Calculated properties

| compound | symmetry | functional | signed inversion gap at the r2SCAN level (positive if normal, negative if inverted) [eV] |
|---|---|---|---|
| marcasite FeTe2 | Pnnm | r2SCAN with spin-orbit coupling | 1.13 |
| Ag3BiTe3 | R-3, #148 | r2SCAN with spin-orbit coupling | 0.85 |